{"compound": "LiSr2GaAs2F2", "space_group": "P-4m2", "method": "a photovoltaic cell's simulation (drift-diffusion, with HSE06's gap and AMSET on r2SCAN's bands)", "power conversion efficiency under lamp illumination [%]": 22.14, "FF (lamp illumination) [%]": 74, "short-circuit photocurrent normalised to incident optical power from the lamp [mA/W]": 466, "PV cell open circuit voltage under lamp irradiation [V]": 0.64}
{"compound": "LiPbCl3", "space_group": "R3c", "method": "a photovoltaic cell's simulation (drift-diffusion, with HSE06's gap and AMSET on r2SCAN's bands)", "power conversion efficiency under lamp illumination [%]": 0}
{"compound": "zincblende CdTe", "method": "a photovoltaic cell's simulation (drift-diffusion, with HSE06's gap and AMSET on r2SCAN's bands)", "power conversion efficiency under lamp illumination [%]": 15.5, "FF (lamp illumination) [%]": 69, "short-circuit photocurrent normalised to incident optical power from the lamp [mA/W]": 470, "PV cell open circuit voltage under lamp irradiation [V]": 0.48}
{"compound": "BeGeAsP", "space_group": "Cc", "method": "a photovoltaic cell's simulation (drift-diffusion, with HSE06's gap and AMSET on r2SCAN's bands)", "power conversion efficiency under lamp illumination [%]": 2.35, "FF (lamp illumination) [%]": 58, "short-circuit photocurrent normalised to incident optical power from the lamp [mA/W]": 144, "PV cell open circuit voltage under lamp irradiation [V]": 0.28}
{"compound": "IrSbTe", "space_group": "P213", "method": "a photovoltaic cell's simulation (drift-diffusion, with HSE06's gap and AMSET on r2SCAN's bands)", "power conversion efficiency under lamp illumination [%]": 9.4, "FF (lamp illumination) [%]": 63, "short-circuit photocurrent normalised to incident optical power from the lamp [mA/W]": 423, "PV cell open circuit voltage under lamp irradiation [V]": 0.35}
{"compound": "Ag2InGaTe2Se2", "space_group": "C2", "method": "a photovoltaic cell's simulation (drift-diffusion, with HSE06's gap and AMSET on r2SCAN's bands)", "power conversion efficiency under lamp illumination [%]": 5.67, "FF (lamp illumination) [%]": 54, "short-circuit photocurrent normalised to incident optical power from the lamp [mA/W]": 451, "PV cell open circuit voltage under lamp irradiation [V]": 0.23}
{"compound": "Mg2Cd3TeS4", "space_group": "I-4m2", "system": "light: lamp, lifetime: 1, gap: HSE06, bands: semilocal, shift: 0.13", "method": "a photovoltaic cell's simulation (drift-diffusion from r2SCAN and HSE06, with an input set by hand)", "remark": "with an input set by hand", "power conversion efficiency under lamp illumination [%]": 23.2, "PV cell open circuit voltage under lamp irradiation [V]": 0.81, "short-circuit photocurrent normalised to incident optical power from the lamp [mA/W]": 400, "FF (lamp illumination) [%]": 72}
{"compound": "Ca8As5Br", "space_group": "I-4", "method": "a photovoltaic cell's simulation (drift-diffusion, with HSE06's gap and AMSET on r2SCAN's bands)", "power conversion efficiency under lamp illumination [%]": 9.5, "FF (lamp illumination) [%]": 80, "short-circuit photocurrent normalised to incident optical power from the lamp [mA/W]": 115, "PV cell open circuit voltage under lamp irradiation [V]": 1.03}
{"compound": "In2TeS2", "space_group": "I41md", "method": "a photovoltaic cell's simulation (drift-diffusion, with HSE06's gap and AMSET on r2SCAN's bands)", "power conversion efficiency under lamp illumination [%]": 6, "FF (lamp illumination) [%]": 77, "short-circuit photocurrent normalised to incident optical power from the lamp [mA/W]": 58, "PV cell open circuit voltage under lamp irradiation [V]": 1.35}
{"compound": "Cd2ZnSe3", "space_group": "Imm2", "method": "a photovoltaic cell's simulation (drift-diffusion, with HSE06's gap and AMSET on r2SCAN's bands)", "power conversion efficiency under lamp illumination [%]": 25.6, "FF (lamp illumination) [%]": 76, "short-circuit photocurrent normalised to incident optical power from the lamp [mA/W]": 460, "PV cell open circuit voltage under lamp irradiation [V]": 0.73}
{"compound": "RuSi4P4", "space_group": "P1", "method": "a photovoltaic cell's simulation (drift-diffusion, with HSE06's gap and AMSET on r2SCAN's bands)", "power conversion efficiency under lamp illumination [%]": 4.65, "FF (lamp illumination) [%]": 80, "short-circuit photocurrent normalised to incident optical power from the lamp [mA/W]": 53, "PV cell open circuit voltage under lamp irradiation [V]": 1.09}
{"compound": "double perovskite Cs2AgInF6", "method": "a photovoltaic cell's simulation (drift-diffusion, with HSE06's gap and AMSET on r2SCAN's bands)", "power conversion efficiency under lamp illumination [%]": 0}
{"compound": "GaAlTeS2", "space_group": "Cmc21", "method": "a photovoltaic cell's simulation (drift-diffusion, with HSE06's gap and AMSET on r2SCAN's bands)", "power conversion efficiency under lamp illumination [%]": 7.05, "FF (lamp illumination) [%]": 80, "short-circuit photocurrent normalised to incident optical power from the lamp [mA/W]": 87, "PV cell open circuit voltage under lamp irradiation [V]": 1.01}